rock-salt zinc(II) oxide (Fm$\bar{3}$m, No. 225), shear strain of +3.6% between the [110] and [001] directions | r2SCAN meta-GGA | average nearest-neighbor distance ⟨d$_{NN}$⟩: 2.139 angstrom | shortest Zn–neighbor distance in the first coordination shell: 2.139 angstrom | longest Zn–neighbour distance in the first coordination sphere: 2.140 angstrom
1T-tin(IV) selenide (P$\bar{3}$m1, No. 164), under uniaxial strain of +2.25% in the [1$\bar{1}$00] direction, other dimensions fixed | r2SCAN+D3(BJ) | average nearest-neighbor distance ⟨d$_{NN}$⟩: 2.715 angstrom | shortest Sn–neighbor distance in the first coordination shell: 2.715 angstrom | longest Sn–neighbour distance in the first coordination sphere: 2.744 angstrom
TaIrGe (F$\bar{4}$3m, No. 216), (110)-plane biaxial strain: +2%, cell clamped out of plane | r2SCAN meta-GGA | average nearest-neighbor distance ⟨d$_{NN}$⟩: 2.615 angstrom | shortest Ge–neighbor distance in the first coordination shell: 2.616 angstrom | longest Ge–neighbour distance in the first coordination sphere: 2.635 angstrom
cristobalite-type PNO (I2$_1$2$_1$2$_1$, No. 24), under uniaxial strain of +1.6% in the [100] direction, other dimensions fixed | r2SCAN meta-GGA | average nearest-neighbor distance ⟨d$_{NN}$⟩: 1.575 angstrom | shortest P–neighbor distance in the first coordination shell: 1.563 angstrom | longest P–neighbour distance in the first coordination sphere: 1.599 angstrom
SrZn$_2$O$_3$ (Immm, No. 71), (001)-plane biaxial strain: -4.5%, cell clamped out of plane | DFT (PBEsol) | average nearest-neighbor distance ⟨d$_{NN}$⟩: 2.067 angstrom | shortest Sr–neighbor distance in the first coordination shell: 2.555 angstrom | longest Sr–neighbour distance in the first coordination sphere: 2.572 angstrom
LaScNi$_2$Sn$_2$ (P$\bar{3}$m1, No. 164), shear strain of +2.25% between the [11$\bar{2}$0] and [0001] directions | r2SCAN meta-GGA | average nearest-neighbor distance ⟨d$_{NN}$⟩: 2.743 angstrom | shortest Sn–neighbor distance in the first coordination shell: 2.584 angstrom | longest Sn–neighbour distance in the first coordination sphere: 3.372 angstrom
GeBi$_2$Te$_4$ (R$\bar{3}$m, No. 166), under uniaxial strain of -1.5% in the [0001] direction, other dimensions fixed | r2SCAN+rVV10 | average nearest-neighbor distance ⟨d$_{NN}$⟩: 3.022 angstrom | shortest Bi–neighbor distance in the first coordination shell: 3.046 angstrom | longest Bi–neighbour distance in the first coordination sphere: 3.248 angstrom
calcium peroxide (Cmcm, No. 63), (001)-plane biaxial strain: +3%, cell clamped out of plane | HSE06 hybrid DFT | average nearest-neighbor distance ⟨d$_{NN}$⟩: 1.799 angstrom | shortest Ca–neighbor distance in the first coordination shell: 2.415 angstrom | longest Ca–neighbour distance in the first coordination sphere: 2.461 angstrom